Q: What does r2SCAN give for SmTl (Pm$\bar{3}$m)?
A: The ΔE$_{hull}$ is 0.0 meV per atom and the spin-orbit-corrected formation energy per atom is -0.535 eV/atom.

Task: estimate the r2SCAN+rVV10 result for Ba$_{6}$Br$_{3}$IrSe$_{2}$ (C2/m).
Answer: ΔE$_{hull}$ 13 meV per atom, crystal binding energy relative to isolated atoms 4.38 eV/atom, N(E$_{F}$) 0.39 per eV per atom, bare linear specific-heat coefficient γ$_{b}$ 11.0 mJ/(mol K²), density 5.38 g/cm^3 and spin-orbit-corrected formation energy per atom -1.808 eV/atom

Q: What does r2SCAN give for Ti4Mn5Al (P4/mmm)?
A: The ΔE$_{hull}$ is 54 meV per atom.

Task: estimate the r2SCAN+U result for Zn2V3O8 (P1).
Answer: ΔE$_{hull}$ 30 meV per atom

Q: What does r2SCAN give for AgLiNp$_{2}$O$_{2}$Te$_{2}$ (P$\bar{4}$m2)?
A: The ΔE$_{hull}$ is 13 meV per atom.

Q: What does r2SCAN give for Rh$_{3}$Sm$_{7}$ (P6$_{3}$mc)?
A: The ΔE$_{hull}$ is 3 meV per atom.

Task: estimate the r2SCAN result for CaBi(BO3)2 (R-3).
Answer: ΔE$_{hull}$ 45 meV per atom, crystal binding energy relative to isolated atoms 5.72 eV/atom and spin-orbit-corrected formation energy per atom -2.288 eV/atom

Q: What does r2SCAN+rVV10 give for CrK$_{2}$NpTe$_{4}$ (P2/m)?
A: The ΔE$_{hull}$ is 69 meV per atom.

Task: estimate the r2SCAN result for FeMn$_{2}$N$_{2}$ (I4/mmm).
Answer: ΔE$_{hull}$ 6 meV per atom, N(E$_{F}$) 0.21 per eV per atom and bare linear specific-heat coefficient γ$_{b}$ 2.50 mJ/(mol K²)

Q: What does r2SCAN give for Ba$_{2}$Mg$_{6}$RhZn (R$\bar{3}$m)?
A: The ΔE$_{hull}$ is 44 meV per atom, the crystal binding energy relative to isolated atoms is 2.31 eV/atom, the N(E$_{F}$) is 0.56 per eV per atom, the bare linear specific-heat coefficient γ$_{b}$ is 13.2 mJ/(mol K²) and the density is 3.51 g/cm^3.

Task: estimate the r2SCAN result for Pd$_{2}$PtZr$_{3}$ (P2$_{1}$/m).
Answer: ΔE$_{hull}$ 5 meV per atom

Task: estimate the r2SCAN result for Mn$_{5}$Nb$_{4}$Ti (P4/mmm).
Answer: ΔE$_{hull}$ 56 meV per atom

Task: estimate the r2SCAN result for CoGa$_{2}$La$_{2}$ (P$\bar{1}$).
Answer: ΔE$_{hull}$ 110 meV per atom, crystal binding energy relative to isolated atoms 4.10 eV/atom, N(E$_{F}$) 0.56 per eV per atom, bare linear specific-heat coefficient γ$_{b}$ 6.55 mJ/(mol K²) and density 6.62 g/cm^3

Q: What does r2SCAN+rVV10 give for AsCrF (C2/m)?
A: The ΔE$_{hull}$ is 268 meV per atom, the crystal binding energy relative to isolated atoms is 3.88 eV/atom, the N(E$_{F}$) is 0.32 per eV per atom, the bare linear specific-heat coefficient γ$_{b}$ is 2.25 mJ/(mol K²) and the density is 5.26 g/cm^3.

Task: estimate the r2SCAN result for BaRh$_{2}$Sn (R$\bar{3}$m).
Answer: ΔE$_{hull}$ 18 meV per atom

Q: What does r2SCAN give for CsF$_{9}$Hg$_{3}$ (P6/mmm)?
A: The ΔE$_{hull}$ is 37 meV per atom.